DFT results

According to Boltzmann equation in the hybrid HSE06, YbSe2 [I4/mcm] (temperature: 300) has a HSE06-BTE ⟨κl⟩ at 300 K of 2.53 W/mK, a smallest principal value of the HSE06 BTE lattice thermal conductivity tensor at 300 K of 2.33 W/mK, a κL anisotropy (max/min) at 300 K from the HSE06 phonon BTE of 1.13, a mean frequency-normalised phonon linewidth at 300 K from HSE06 Boltzmann transport of 2.49 % and a relative coherence contribution to the lattice thermal conductivity at 300 K (BTE, HSE06) of 4.30 %.

According to Boltzmann equation in the hybrid HSE06, Ga2GeSe [I-42d] (temperature: 300, grain: 1) has a HSE06-BTE ⟨κl⟩ at 300 K of 9.12 W/mK, a smallest principal value of the HSE06 BTE lattice thermal conductivity tensor at 300 K of 8.99 W/mK, a κL anisotropy (max/min) at 300 K from the HSE06 phonon BTE of 1.02, a mean frequency-normalised phonon linewidth at 300 K from HSE06 Boltzmann transport of 1.26 %, a relative coherence contribution to the lattice thermal conductivity at 300 K (BTE, HSE06) of 2.09 % and an average lattice thermal conductivity at 300 K for a grain size of 1 nm (BTE, HSE06) of 0.545 W/mK.